the gas-phase dissociation AlH2(PH3) → AlH(PH3) + H was studied in CCSD(T)//ωB97X-D3(BJ) (remark: not checked against measurements), where its energy required to break the bond at T = 0 K equals 2.38 eV.
An O atom (bonded to 3 In; 3.75 Å from the defect) at an O vacancy holding one H (charge +1; as H on metal; the missing O was bonded to 1 In, 2 Ga and 1 Zn; nearest metals Zn at 2.0 Å, Ga at 2.2 Å, In at 2.3 Å, Zn at 3.3 Å and Ga at 3.4 Å) in amorphous InGaZnO4 was studied in DFT (r2SCAN) (remark: such values missed their lab check; a learned potential made the glass; includes a lasting rearrangement of the glass), where its ¹⁷O C_Q equals 4.87 MHz and its electric-field-gradient (EFG) asymmetry η equals 0.88.
Within r2SCAN+rVV10, the band of the rock of CH3 bonded to N (the highest in wavenumber of 3 such; 3 modes per cell) at the reacting site after the step N-H* + Hf(NMe2)4 → N-Hf(NMe2)3* + HNMe2 on AlN(10-10), with one NH2 on each top Al and one H on each top N (0.9 nm² cell) (remark: not checked against measurements; noisy force constants; the product may have lower forms) is found to have an IR band intensity per simulation cell (electric field along the surface normal) of 13 km/mol.
The reaction Ge (second layer) + Si (top layer) → Ge (top layer) + Si (second layer) (direct exchange between the top two layers; the two bonded atoms swap places directly, with no adatom or vacancy to help) on Si(001)-(2×1)-H surface with the in-plane lattice strained −1.5% from its unstrained value (2.29 nm² cell) was studied in rev-vdW-DF2//r2SCAN+rVV10 (remark: not checked against measurements), where its energy change of the reaction equals 0.09 eV.
Within transition-state theory on HSE06-D3(BJ)//r2SCAN+rVV10, the reaction C3H9OSi* + H* → C3H10OSi at a full inhibitor layer of (diethylamino)trimethylsilane (bound by SiMe3(NEt2) + H* → SiC3H9* + C4H11N; 2.5 per nm²) on amorphous HfO2 with 6.7 OH per nm² (1.19 nm² cell) (remark: r2SCAN+rVV10 missed its lab check on layers' densities and losses; one patch of a glass that a learned potential made) is found to have a forward Arrhenius activation energy at 250 °C of 1.18 eV, a decadic logarithm of the rate constant for the forward step in s⁻¹ at 250 °C of 2.3, a log10 of the backward rate constant (s⁻¹) at 250 °C of 12.0, an Arrhenius activation energy for desorption of the gaseous product at 250 °C of 0.86 eV and a common logarithm of k_des in s⁻¹ for the volatile product at 250 °C of 9.7.
Within ωB97M-V//ωB97X-D3(BJ), gaseous BF(OH2) (name: aquafluoroboron) (remark: not checked against measurements; the neutral has a lower form) is found to have a vertical ionisation energy (VIE) of 10.51 eV, an adiabatic IP of 8.08 eV and an adiabatic electron affinity EA_ad (anion fragments into a weakly bound complex) of 2.28 eV.
W substituting for Ir at the Σ5 (310)[001] symmetric tilt grain boundary in CsCl-type IrAl (one solute atom per 0.85 nm²) was studied in DFT (r2SCAN) (remark: not checked against measurements), where its change in ideal work of separation per segregant atom, Rice-Wang thermodynamic model, segregant at its most favourable site on either fracture surface (negative if embrittling) equals 0.60 eV, its solute-induced change in work of separation, with the solute at its most stable site on either fracture surface equals 0.11 J/m^2 and its surface segregation energy from a substitutional site in bulk IrAl, solute at its most stable site on either fracture surface (negative if bound) equals 0.06 eV.
HCHO(a) → HCO(a) + H(a) on NiSi(111)-Ni/Si was studied in optB88-vdW//rev-vdW-DF2 (remark: the same calculation in rev-vdW-DF2 missed its lab check), where its transition-state energy relative to the adsorbed reactant equals 0.95 eV and its apparent activation energy relative to the gas-phase reactant equals -1.31 eV.